DFT results

When O3-type NaCrO2 is calculated with r²SCAN+U, the elastic constant (C11) is 306 GPa, the elastic constant (C12) is 75.6 GPa, the elastic constant (C13) is 63.2 GPa, the elastic constant (C33) is 226 GPa, the elastic constant (C44) is 73.8 GPa and the elastic constant (C14) is 17.3 GPa. We ran r²SCAN+rVV10 on C10H9N3 (P-1, #2) and found that its electrons per atom (filled shells, C 2p) is 2.7, its band centre from the valence band top (filled shells, C 2p) is -5.59 eV, its electrons per atom (filled shells, H 1s) is 0.7, its band centre from the valence band top (filled shells, H 1s) is -5.95 eV, its electrons per atom (filled shells, N 2p) is 3.4 and its band centre from the valence band top (filled shells, N 2p) is -4.10 eV. We ran r²SCAN+rVV10 on Y3Sc2Sb3 (P63/mcm) (remark: metallic, and in good metals electrons carry most of the heat) and found that its bulk over shear modulus is 1.61, its longitudinal sound speed is 4.80 km/s, its transverse sound speed is 2.80 km/s, its mean sound speed is 3.10 km/s, its Debye temperature is 315 K and its minimum lattice thermal conductivity is 0.67 W/(m K). When YMo2F11 (Ibam, #72) is calculated with HSE, the calculated least direct gap is 2.88 eV. When YCuS2 (P21/c, #14) is calculated with r²SCAN shifted to the HSE06 gap, the refractive index at long wavelengths is 2.77, the electronic permittivity is 7.68, the refractive index at 589 nm is 3.06, the birefringence at long wavelengths is 0.084, the birefringence at 589 nm is 0.153 and the onset of direct absorption at 1 per μm is 2.31 eV. We ran r²SCAN+rVV10 on CuTa2S6 (C2/m, #12) and found that its mean Bader charge (Cu) is 0.59 e, its mean Bader charge (Ta) is 2.10 e and its mean Bader charge (S) is -0.80 e. When Na4RhPu3S8 (R-3m, #166) is calculated with r²SCAN, the nearest neighbours (Rh–S) is 2.52 Å, the nearest neighbours (Pu–S) is 2.76 Å and the nearest neighbours (Na–S) is 2.86 Å. When Sr4Sn2N (I41/amd, #141) is calculated with r²SCAN, the site moments (Sn) is 0.08 μB. When AgPtRhO4 (Imma) is calculated with r²SCAN+SOC, the valence spin splitting is 0.00 meV, the valence spin splitting coefficient α is 0.00 eV Å, the conduction spin splitting is 0.00 meV and the conduction spin splitting coefficient α is 0.00 eV Å. We ran r²SCAN on FeIr3 (I4/mmm, #139) and found that its energy of formation is -0.10 eV/atom. We ran r²SCAN on SrRhCuIn (R3m, #160) and found that its colour CIELAB (L*) is 77, its colour CIELAB (a*) is 0.00, its colour CIELAB (b*) is 4 and its colour CIELAB (C*) is 4. When PdZn4 (Cmmm) is calculated with r²SCAN, the colour CIELAB (L*) is 86, the colour CIELAB (a*) is 1, the colour CIELAB (b*) is 4 and the colour CIELAB (C*) is 5.